DFT results

Task: estimate the RPBE at r²SCAN's lattice result for the Ge-P pair (Ge_Si–P_Si) in low quartz (silica) (C1-symmetric defect with net charge +1).
Answer: interatomic distance d_P–O from the defect P, averaged over 4 adjacent O atoms 1.551 angstrom